Calculations on lone vanadium atom on a free-standing one-layer 1T-PtS<sub>2</sub> membrane with one missing S atom in the top face (transition state for permeation through the layer) with r2SCAN+rVV10 yield a deformation energy of the sheet of 2.64 eV.
With r2SCAN+rVV10, we obtain for one Re atom on a substrate-free 1T-ZrS<sub>2</sub> single layer with an isolated S vacancy in the upper atomic plane of S (transition state for permeation through the layer) a deformation energy of the sheet of 3.78 eV.
With r2SCAN+rVV10, we obtain for one Cs atom on free-standing monolayer h-BN with a Stone-Wales defect (at the transition state for passing through) (remark: the atom heals the defect) a deformation energy of the sheet of 7.03 eV.